First-principles data

compound; space group; case; method; remark; result
Ba2La4Sb3O2; I4/mmm, #139; neutral O vacancy, calculated in a cell of 33 atoms; r2SCAN+D3(BJ); -; density of states within about 0.4 eV of the Fermi energy 0.491 states/eV per atom
Pt2GeSi2; P-1, #2; -; r2SCAN+D3(BJ); -; density of states within about 0.4 eV of the Fermi energy 0.291 states/eV per atom
NaSr2Ta3O9 (sodium strontium tantalum oxide); P-3m1, #164; neutral Ta vacancy (site 2 of 2), calculated in a cell of 30 atoms; HSE06; -; density of states within about 0.4 eV of the Fermi energy 0.224 states/eV per atom
ordered PtSe1.6Te0.4; P-3m1, #164; neutral Se antisite on the Pt site (site 1 of 3), calculated in a cell of 45 atoms; r2SCAN+D3(BJ); -; density of states within about 0.4 eV of the Fermi energy 0.266 states/eV per atom
Ca3Ag2Zn intermetallic; Cmmm, #65; neutral H interstitial, calculated in a cell of 24 atoms; r2SCAN+D4; -; density of states within about 0.4 eV of the Fermi energy 0.619 states/eV per atom
MnFePt2Ni12; P4/mmm; neutral H interstitial, 32-atom cell; r2SCAN; -; "density of states within about 0.4 eV of the Fermi energy 0.924 states/eV per atom; total spin moment ms of the cell 31.73 Bohr magnetons; largest local spin magnetic moment μ_spin 3.659 Bohr magnetons"
MgRh2In intermetallic; P4/mmm, #123; neutral Mg vacancy, calculated in a cell of 32 atoms; r2SCAN+SOC; -; density of states within about 0.4 eV of the Fermi energy 0.443 states/eV per atom
Hf2TiSi2 (hafnium titanium silicide); P4/mbm, #127; neutral Ti vacancy, calculated in a cell of 30 atoms; vdW-DF2; -; density of states within about 0.4 eV of the Fermi energy 0.745 states/eV per atom
ZrVMn4 intermetallic; F-43m, #216; neutral vanadium antisite on the Zr site, calculated in a cell of 24 atoms; LDA; -; "density of states within about 0.4 eV of the Fermi energy 1.713 states/eV per atom; spin polarization near the Fermi level 8.62 %; total spin moment ms of the cell 8.035 Bohr magnetons; largest local spin magnetic moment μ_spin 0.839 Bohr magnetons"
La5Ir2Sb (lanthanum iridium antimonide); Fmmm, #69; -; PBEsol; -; density of states within about 0.4 eV of the Fermi energy 0.918 states/eV per atom
Pd3Bi2S2; I213; neutral Pd interstitial, 28-atom cell; vdW-DF2; -; density of states within about 0.4 eV of the Fermi energy 0.292 states/eV per atom
VMoC; P3m1; -; vdW-DF-cx; -; density of states within about 0.4 eV of the Fermi energy 0.512 states/eV per atom
Ta2Nb2Ru intermetallic; I4/mmm, #139; Ti-on-Ta substitution, 1 out of 10; r2SCAN; -; density of states within about 0.4 eV of the Fermi energy 0.638 states/eV per atom
Hf4C3Sb; P6_3/mmc, #194; B-on-C substitution (site 1 of 2), 1 out of 18; PBEsol; doubtful; density of states within about 0.4 eV of the Fermi energy 0.323 states/eV per atom
TlCr3Se5 (thallium chromium selenide); P-1, #2; -; HSE12s; -; "density of states within about 0.4 eV of the Fermi energy 0.016 states/eV per atom; largest local spin magnetic moment μ_spin 3.221 Bohr magnetons"
Mg8Au3Bi2 intermetallic; Cmmm, #65; neutral Mg vacancy (11-fold site), calculated in a cell of 26 atoms; r2SCAN+rVV10; -; density of states within about 0.4 eV of the Fermi energy 0.298 states/eV per atom
Ca3W2N6 (calcium tungsten nitride); I4/mmm, #139; -; HSE06; -; density of states within about 0.4 eV of the Fermi energy 0.055 states/eV per atom
CuMnRhSe4 (copper manganese rhodium selenide); Imma, #74; Sb-on-Se substitution (next to 1 Cu, 2 Mn and 1 Rh), 1 out of 16; PBEsol; not the ground state; "density of states within about 0.4 eV of the Fermi energy 0.458 states/eV per atom; spin polarization near the Fermi level -5.84 %; total spin moment ms of the cell 10.96 Bohr magnetons; largest local spin magnetic moment μ_spin 2.777 Bohr magnetons"
Ge5Si4C; Imm2, #44; neutral Si antisite on the Ge site (site 2 of 5), calculated in a cell of 50 atoms; GFN1-xTB (tight binding); -; density of states within about 0.4 eV of the Fermi energy 0.100 states/eV per atom
Ta2MoAlN2 (tantalum molybdenum aluminum nitride); P4/nmm, #129; neutral Al vacancy, calculated in a cell of 48 atoms; HSE06; -; density of states within about 0.4 eV of the Fermi energy 0.207 states/eV per atom
α′-Ag3In; -; Al-on-Ag substitution, 1 out of 24; PBEsol; -; density of states within about 0.4 eV of the Fermi energy 0.287 states/eV per atom
Zr2TiC (zirconium titanium carbide); P-6m2, #187; B-on-C substitution, 1 out of 8; r2SCAN+SOC; doubtful: the average over energy may be far from the value at the Fermi level itself, and can even change the other way; density of states within about 0.4 eV of the Fermi energy 0.766 states/eV per atom
Ti2Mo6CN3; C2, #5; neutral O interstitial, calculated in a cell of 36 atoms; r2SCAN-L; -; density of states within about 0.4 eV of the Fermi energy 0.483 states/eV per atom
SnSi4C3Ge2; P3m1, #156; neutral Si antisite on the C site (next to 3 Si and 1 Sn), calculated in a cell of 30 atoms; rev-vdW-DF2; -; density of states within about 0.4 eV of the Fermi energy 0.143 states/eV per atom